Calculated properties

According to RPBE//rev-vdW-DF2, the surface step CH3NCH2* + O* → CH3NCH* + OH* on the (321) face of molybdenum has an activation barrier from reactants adsorbed at infinite separation of 1.62 eV.